DFT results

[r²SCAN+rVV10] amorphous phase of Zn₂SiO₄, reaction Zn-O + NH3 → Zn-NH2 + H-O of one molecule with one Zn-O bond, at one 2.01 Å bond picked for a low transition state and for a low product, with the attacked Zn bonded to 4 O, and the leaving O to 1 Si and 2 Zn at angles of 94° and 143° to the bond, before the molecule comes (remark: a learned potential made the glass): Bader charge of the attacked Zn = 1.38 e, Bader charge of the leaving O = -1.49 e